Computed values

Task: estimate the r2SCAN+SOC result for the (110) Mo4NbW2 surface in Fmmm (5.1 Å thick layer) (remark: doubtful: it includes the strain energy of another functional's geometry).
Answer: surface energy 3.23 J/m2

Q: What does PBEsol give for the (10-10) surface of CoCuSn2 in P-3m1 (6.9 Å film)?
A: The work function is 4.26 eV.

Q: What does r²SCAN give for the (010) surface of CaAs2 in Pnma (9.4 Å film)?
A: The mean distance to the nearest neighbour is 2.619 Å, the distance between the film's outermost nuclei is 7.930 Å and the shortest distance between two atoms is 2.420 Å.

Task: estimate the r²SCAN result for a substitutional gallium impurity at the magnesium site in akimotoite (MgO3Si) (1 of 14 replaced) (remark: doubtful: the cell isn't fully relaxed).
Answer: net spin moment of the cell 1 μB and largest spin moment on one atom 0.254 μB

Q: What does r2SCAN+rVV10 give for the neutral manganese vacancy in F6Mn2Sn in P-31m (27-atom simulation cell)?
A: The calculated widest gap near the Fermi level is 1.542 eV and the calculated gap between filled and empty levels is 1.542 eV.

Task: estimate the WC result for the (100) AgAu3In5 surface in I-4m2 (9.2 Å thick layer) (remark: doubtful: it includes the strain energy of another functional's geometry).
Answer: surface energy 0.81 J/m2

Task: estimate the rVV10 result for MoSe6TaW in Cm.
Answer: formation energy -0.59 eV/atom

Task: estimate the TASK result for the (10-10) MgRhY surface in P-62m (18.8 Å thick layer).
Answer: density of states within about 0.2 eV of the Fermi level 0.447 states/eV per atom

Task: estimate the PBEsol result for As4Cu3La2Pd in C222.
Answer: density of states within about 0.4 eV of the Fermi level 0.307 states/eV per atom

Q: What does r2SCAN+D3(BJ)-ATM give for Li substituting for Cu (4-fold site) in Y2Cu2O5 in Pnma (1 in 8) (remark: doubtful)?
A: The calculated widest gap near the Fermi level is 1.745 eV and the calculated gap between filled and empty levels is 0.070 eV.

Task: estimate the optPBE-vdW result for Cu2O4Y in I4_1/a.
Answer: net magnetic moment 0.13 μB/atom

Q: What does LDA give for Sb2Se3Te2 in C2/m (remark: doubtful: the cell and its end members may not have kept one structure)?
A: The energy of mixing from Sb2Te5 and Sb2Se5 in the C2/m structure is -7.123 meV/atom.